Calculated properties

Task: estimate the PBE result for ZrTaC$_{2}$(110) (space group P4/mmm, #123) (9.2 Å thick).
Answer: work function 3.4 eV

Q: What does PBEsol give for the (010) surface of TiIrO4 (space group Cmmm) (9.7 Å film)?
A: The work function is 5.7 eV.

Q: What does r2SCAN give for a neutral Sn-site vacancy ($\mathrm{V_{Sn}}$) (next to 2 S and 4 Se) in a sheet of TaSn$_{2}$S$_{3}$Se$_{3}$ (27 atoms/cell)?
A: The density of states within about 0.4 eV of the Fermi level is 0.171 states/eV per atom.

Task: estimate the PW91 result for a 2D form of Sb$_{2}$Se$_{2}$Te (biaxially strained in-plane by -1.6%) (remark: doubtful).
Answer: electron affinity 4.1 eV

Q: What does r2SCAN give for In3P2As (space group Imm2)?
A: The lattice constant a is 4.225 Å, the lattice constant b is 12.67 Å, the lattice constant c is 5.969 Å, the density is 5.002 g/cm³, the mean distance to the nearest neighbour is 2.570 Å and the shortest distance between two atoms is 2.559 Å.

Q: What does PW91 give for CsCl-type RuSi(110) (space group Pm$\bar{3}$m, #221) (6.2 Å thick)?
A: The work function is 4.7 eV.

Q: What does HSE06@PBE give for neutral Ga on the N site ($\mathrm{Ga_{N}}$) (next to 3 Al and 1 Ga) in GaAlN$_{2}$ (space group P3m1, #156) (36 atoms/cell)?
A: The theoretical widest gap near the Fermi level is 1.563 eV, the theoretical gap between filled and empty levels is 0.920 eV, the net spin moment of the cell is 2 μB and the largest spin moment on one atom is 0.419 μB.

Q: What does PBE+D3(BJ) give for Hf$_{2}$SnS$_{2}$Se$_{4}$ (space group Cm, #8)?
A: The volume is 24 Å³/atom.

Task: estimate the MACE-MPA-0 (machine-learned potential) result for a neutral Zn-site vacancy ($\mathrm{V_{Zn}}$) (site 2 of 3) in MgZn$_{5}$O$_{6}$ (space group R3, #146) (24-atom host supercell, chemical potentials taken from the elemental phases).
Answer: formation energy 4.9 eV

Task: estimate the HSEsol result for Sb2SSeTe(010) (space group #11) (slab thickness = 6.1 Å) (remark: doubtful: the cell's symmetry or starting geometry may have kept it from a lower structure).
Answer: theoretical smallest direct gap 0.301 eV

Q: What does LDA give for Rb$_{2}$BiAsO$_{6}$ (space group Fm$\bar{3}$m, #225)?
A: The volume is 14 Å³/atom.

Q: What does PBEsol give for a 2D form of Pb$_{8}$Se$_{5}$S$_{3}$?
A: The ionization potential is 4.4 eV.